First-principles data

Cu3Mo2O9 (Pnma) | r2SCAN | electron effective mass along c: 16 m0 | m_e* along a: 35 m0
C9H16N2O3 (P-1) | r2SCAN+rVV10 | ΔE_f: -0.34 eV atom⁻¹
orthorhombic PbSr2BaCl8 (Pmmm, No. 47) | r2SCAN+rVV10 | effective mass of electrons: 1.30 m0
orthorhombic Zn3Ho (Pnma, No. 62) | r2SCAN | Im ε_inter at ħω = 0.5 eV: 62 | Im ε_inter at ħω = 0.75 eV: 42 | Im ε_inter at ħω = 1 eV: 41 | Im ε_inter at ħω = 1.25 eV: 31 | Im ε_inter at ħω = 1.5 eV: 30 | Im ε_inter at ħω = 2 eV: 20
rhombohedral ZrBa4O6 (R-3c, No. 167) | r2SCAN | B/G: 2.14 | longitudinal sound velocity: 4.73 km/s | transverse elastic wave velocity v_t: 2.54 km/s | average acoustic velocity: 2.83 km/s | Debye temperature T_D: 320 K | minimum phonon thermal conductivity: 0.78 W/(m K)
Ti5PtSb2 (I4/mcm) | r2SCAN | theoretical E_g: 0.00 eV
tetragonal AuFeBr4 (P-42c, No. 112) | HSE06 | theoretical direct gap E_g^dir: 2.12 eV | theoretical band-gap energy (incl. SOC): 1.81 eV
Ra2VBr6 (P21/c) | r2SCAN+U+rVV10 | cell volume per atom: 33.0 Å³/atom